| Formula | Space group | Case | Functional | Remark | Result |
|---|---|---|---|---|---|
| BaFeS2O8 | P-3 | - | HSE06 | - | computed gap between filled and empty levels 3.895 eV; largest spin moment on one atom 3.647 μB |
| tetradymite-type Sb2SeTe2 | R-3m | Si substituting for Te, 1 in 14 | TASK | doubtful: the k-points may have missed a band edge, or a crossing of bands | computed gap between filled and empty levels 0.151 eV |
| Cu2InS4Tl | I-4 | - | PBEsol | - | computed gap between filled and empty levels 0.000 eV |
| MgMoN2 | P63/mmc | Er substituting for Mo, 1 in 8 | PBEsol | - | computed gap between filled and empty levels 0.000 eV |
| AgS4ScTi | Imma | Ga on the Ti site (Ga_Ti), 1 out of 4 | rMS-RPBEl | - | computed gap between filled and empty levels 0.000 eV |
| FNbO4Zr | P2221 | N on the O site (N_O) (next to 1 Nb), 1 out of 16 | DD-PBE0 | - | computed gap between filled and empty levels 2.827 eV; net spin moment of the cell 1 μB; largest spin moment on one atom 0.662 μB |
| AlAsIn5N5 | P3m1 | neutral native In interstitial (In_i), supercell of 36 atoms | LDA | - | computed gap between filled and empty levels 0.000 eV |
| Cd2OSe | I-42d | Ag substituting for Cd, 1 in 16 | LDA+U | - | computed gap between filled and empty levels 0.000 eV |
| FeSeTe | P2/m | neutral He in an interstitial position (He_i), supercell of 24 atoms | r²SCAN | - | computed gap between filled and empty levels 0.122 eV |
| Ba5Pd2Sn | Fmmm | neutral H in an interstitial position (H_i), supercell of 32 atoms | HSEsol | doubtful | computed gap between filled and empty levels 0.124 eV; net spin moment of the cell 1 μB |
| LaSbP2 | Cm | Ba substituting for La, 25% Ba | PBEsol | - | computed gap between filled and empty levels 0.000 eV |
| Ge2Si3Sn | Cm | Bi on the Sn site (Bi_Sn) (next to 4 Ge), 1 out of 6 | LDA | - | computed gap between filled and empty levels 0.000 eV |